DFT results

Ti₂SiN₄ [Pmma]
functional: r2SCAN
density: 4.26 g cm⁻³
decomposition energy (negative if stable): 85 meV atom⁻¹
atomization energy per atom: 6.22 eV per atom
electronic DOS g(E_F): 0.08 per eV per atom

Cd₂CaP₂ [P3̄m1]
functional: HSE06, on r²SCAN's cells
HSE06 band gap pressure coefficient: 62 meV per GPa
dE_g/d(ln V) (HSE06): -3.82 eV

L21 GaFeCo₂
functional: PBEsol
bulk modulus K: 218 GPa

Bi₂InCdNa [P2/m], (001) slab
functional: r²SCAN+rVV10
surface energy: 0.35 J/m2

Al₃SbO₆ [Cmc2₁]
functional: r²SCAN+rVV10
average volume per atom: 11.5 Å3/atom

CoLu [I4₁/amd]
functional: r2SCAN
density: 9.98 g cm⁻³
decomposition energy (negative if stable): 106 meV atom⁻¹
atomization energy per atom: 4.63 eV per atom
electronic DOS g(E_F): 0.42 per eV per atom

TaVO4 [I41md]
functional: r²SCAN+U
theoretical direct band gap: 1.36 eV

VFeCuO₅ [Pnnm]
functional: r2SCAN
shear modulus G: 31 GPa
modulus of elasticity: 79 GPa